First-principles data

Compound, Space group, System, Functional, Remark, E_surf [J/m2]
BaHg₂(AsO₄)₂, #2, (10-1) facet, DFT (r2SCAN), -, 0.6
NaCr2Tc4O5F13, C2, (001) surface, r2SCAN+U, -, 1.1
NaCr₂W₂OF₁₁, #5, (110) facet, r2SCAN+U, may be polar, 0.9
La₂MgGeO₆, #43, (120) facet, DFT (r2SCAN), -, 1.4
V₄MnFe₃, #115, (112) facet, DFT (r2SCAN), -, 2.6
PbBr2, Fm-3m, (111) surface, DFT (r2SCAN), -, 0.1
L21 ScCo₂Ge, -, (331) facet, DFT (r2SCAN), -, 1.9
U₅Co₃Ni, #156, (01-12) facet, DFT (r2SCAN), -, 1.7
Ga4Bi3As, P-43m, (331) surface, r2SCAN+rVV10, -, 0.6
HfZn₃, #63, (001) facet, DFT (r2SCAN), -, 1.6
Li₃Pt₆Al, #65, (131) facet, DFT (r2SCAN), -, 1.5
MgZr₂CN₂, #160, (11-20) facet, DFT (r2SCAN), -, 2.4
Pd₃TiS₄, #223, (110) facet, DFT-PBEsol, perhaps lowered by a distortion, 0.2
Tl2Nb2O7, Fd-3m, (111) surface, DFT (r2SCAN), perhaps lowered by a distortion, 0.7
Li2MnGaN4, I-4, "(100) surface, no spin", DFT (r2SCAN), may be polar, 1.1
LuMoO₄F, #14, (10-2) facet, DFT (r2SCAN), -, 0.5
TiVN₂, #166, (10-14) facet, DFT (r2SCAN), -, 1.5
Ca₃YAlTi₃O₁₂, #1, (1-11) facet, DFT (r2SCAN), -, 1.4
Ru₂OBr₂Cl₄, #8, (201) facet, r2SCAN+rVV10, -, 0.2
Ti₄CoC₂, #63, (001) facet, DFT (r2SCAN), -, 2.3
RbAlSiTe₄, #23, (100) facet, DFT (r2SCAN), -, 0.1
Tl2Sn2S3, I213, (100) surface, r2SCAN+rVV10, -, 0.3
FeRhPd₆, #225, (111) facet, DFT (r2SCAN), -, 1.6
La₃ScO₆, #148, (21-31) facet, DFT (r2SCAN), -, 1.0